First-principles data

r2SCAN meta-GGA gives oxygen vacancy defect in a monoclinic-phase HfO2(010) capacitor with top and bottom TiN(001) electrodes and 3.7 more oxygen atoms per nm² (4.7 Å from the electrode's outer plane at interface 1, in the monoclinic HfO2, at a site bonded to 3 Hf, 9.4×10¹³ per cm²) (remark: one site in one model; includes a wider rearrangement of the stack; not checked against measurements) a formation energy at the electrode's Fermi level (against O2 molecules) of 4.61 eV, a scavenging energy to move this site's O into the electrode (negative if favourable) (on an inner site of the electrode's N, which is pushed towards the interface or into it) of 5.53 eV, a scavenging energy to move this site's O into the electrode (negative if favourable) (in a vacancy of N that the electrode already has) of 0.26 eV and an energy to move this site's O to the nearer interface (negative if favourable) of 2.29 eV.